First-principles data

compound	method	remark	result
single Ga atom adsorbed on the bare (001) surface of W2N in the tetragonal β-Mo2N structure	rev-vdW-DF2	the surface is metastable, as it has a lower form	distance to the nearest W atom (at its lowest site) 2.66 Å; height above the clean surface's outermost atom (at its lowest site) 1.39 Å; Bader charge (at its lowest site) -0.14 e; magnitude of its Hirshfeld spin moment (at its lowest site) 0.00 μB
a single B adatom on bare WC(0001), ending in W	r2SCAN+rVV10	-	distance to the nearest W atom (at the easiest hop's saddle) 2.13 Å; height above the clean surface's outermost atom (at the easiest hop's saddle) 1.32 Å; Bader charge (at the easiest hop's saddle) -0.90 e; magnitude of its Hirshfeld spin moment (at the easiest hop's saddle) 0.00 μB
lone Al atom adsorbed on W(110) with both in-plane lattice constants expanded by 3%	r2SCAN+rVV10	-	distance to the nearest W atom (at its lowest site) 2.55 Å; height above the clean surface's outermost atom (at its lowest site) 1.86 Å; Bader charge (at its lowest site) 0.76 e; magnitude of its Hirshfeld spin moment (at its lowest site) 0.00 μB